{"formula": "La2SiO5(010) on top of CdZnTe2(100) [zincblende (110)]", "xc": "r²SCAN+rVV10 with HSE06 band edges", "hole barrier from the film into the substrate [eV]": -3.06, "electron barrier from the substrate into the film [eV]": 1.66}
{"formula": "P42/mnm MgF2(100) on Pnnm PtO2(100), fit 2", "xc": "r²SCAN+rVV10 with HSE06 band edges", "hole barrier from the film into the substrate [eV]": -3.65, "electron barrier from the substrate into the film [eV]": 3.87}
{"formula": "YAlO3(001) on top of YTaO4(001)", "xc": "r²SCAN+rVV10 with HSE06 band edges", "hole barrier from the film into the substrate [eV]": 0.0943, "electron barrier from the substrate into the film [eV]": 1.82}
{"formula": "CaHCl(001) on top of Sm2O2S(01-11)", "xc": "r²SCAN+rVV10 with HSE06 band edges", "remark": "4f levels left out", "hole barrier from the film into the substrate [eV]": -0.855, "electron barrier from the substrate into the film [eV]": 0.134}
{"formula": "Fm-3m CaO(100) on Pn-3m SiC2N4(100)", "xc": "r²SCAN+rVV10 with HSE06 band edges", "hole barrier from the film into the substrate [eV]": -0.413, "electron barrier from the substrate into the film [eV]": -0.664}
{"formula": "CaTiO3(100) on top of GdAlO3(100), coincidence cell 2", "xc": "r²SCAN+rVV10 with HSE06 band edges", "remark": "4f levels left out", "hole barrier from the film into the substrate [eV]": -0.195, "electron barrier from the substrate into the film [eV]": -3.10}
{"formula": "cubic GaN(110) on top of Dy2O3(110)", "xc": "r²SCAN+rVV10 with HSE06 band edges", "remark": "4f levels left out", "hole barrier from the film into the substrate [eV]": 1.55, "electron barrier from the substrate into the film [eV]": -0.934}
{"formula": "AgAlTe2(103) on top of Zr3N4(100)", "xc": "r²SCAN+rVV10 with HSE06 band edges", "hole barrier from the film into the substrate [eV]": 1.24, "electron barrier from the substrate into the film [eV]": 1.25}
{"formula": "SrF2(111) on top of YVO4(100)", "xc": "r²SCAN+rVV10 with HSE06 band edges", "hole barrier from the film into the substrate [eV]": -1.14, "electron barrier from the substrate into the film [eV]": 3.47}
{"formula": "ZnF2(110) on top of SrMg2As2(0001)", "xc": "r²SCAN+rVV10 with HSE06 band edges", "hole barrier from the film into the substrate [eV]": -5.17, "electron barrier from the substrate into the film [eV]": -0.876}
{"formula": "MgCl2(0001) on top of PrOI(001)", "xc": "r²SCAN+rVV10 with HSE06 band edges", "remark": "4f levels left out", "hole barrier from the film into the substrate [eV]": -2.21, "electron barrier from the substrate into the film [eV]": 0.474}
{"formula": "tetragonal HfO2(001) on top of Ge(100)", "xc": "r²SCAN+rVV10 with HSE06 band edges", "hole barrier from the film into the substrate [eV]": -4.65, "electron barrier from the substrate into the film [eV]": 0.982, "experiment": "the interface of Ge with HfO2: valence band offset = 3 eV (Ge's edge is the higher, film, oxide grown by MOCVD, internal photoemission), conduction band offset = 2 eV (HfO2's edge is the higher, ALD film, internal photoemission)"}
{"formula": "Pm-3m RbMnF3(100) on Pm-3m KMnF3(100)", "xc": "r²SCAN+rVV10 with HSE06 band edges", "hole barrier from the film into the substrate [eV]": -0.396, "electron barrier from the substrate into the film [eV]": 0.0136}
{"formula": "Mg2Si(111) on top of CaGeN2(001)", "xc": "r²SCAN+rVV10 with HSE06 band edges", "hole barrier from the film into the substrate [eV]": 1.88, "electron barrier from the substrate into the film [eV]": -1.59}
{"formula": "CaF2(111) on top of Y2Si2O7(110)", "xc": "r²SCAN+rVV10 with HSE06 band edges", "hole barrier from the film into the substrate [eV]": -2.23, "electron barrier from the substrate into the film [eV]": 0.649}
{"formula": "SnS2(0001) on top of Bi2Se3(0001), coincidence cell 2", "xc": "r²SCAN+rVV10 with HSE06 band edges", "hole barrier from the film into the substrate [eV]": -1.43, "electron barrier from the substrate into the film [eV]": 0.635}